[r2SCAN+rVV10] m-phase Hf₀.₅Zr₀.₅O₂ (P21/c) containing lutetium at 12.5% and niobium at 12.5% of all cations, zero pressure, one Hf₁₂Zr₁₂Lu₄Nb₄O₆₄ SQS (remark: not checked against measurements): calculated VBM–CBM gap (counting any defect levels) = 3.23 eV
[DLPNO-CCSD(T)/CBS//B3LYP-D4 plus ωB97M-V/SMD solvation] water-induced Si–O bond scission in aqueous Si(OH)₃-OSiH₃ (a molecular model of SiO₂), +3 explicit H2O, pure H2O, associative, not the lowest path found (remark: this method missed its lab check): Δ‡G at 25 °C (greatest increase from the reactants or any preceding local minimum) = 95.3 kJ mol⁻¹
[PBEsol on r2SCAN+rVV10 geometries] anatase-phase TiO₂ with tantalum substituting for 4 of the titanium atoms and 1 titanium vacancy in 12 formula units, most favorable arrangement found, P1 symmetry, no external stress, a ≤ b in the ideal anatase frame (remark: not checked against measurements): mean Born effective charge Z*aa of Ti = 6.43 e, avg. Ti Born effective charge (BEC, bb component) = 5.85 e, average Born effective charge of Ti along the c axis = 5.55 e, mean Born effective charge Z*aa of Ta = 6.89 e, avg. Ta Born effective charge (BEC, bb component) = 7.97 e, average Born effective charge of Ta along the c axis = 6.25 e
[ωB97M-V//ωB97X-D3(BJ)] electron-impact dissociative attachment of HCNH gas forming HCN and H⁻, parent molecule: iminomethyl radical (remark: not checked against measurements): thermodynamic threshold energy at 0 K = 0.02 eV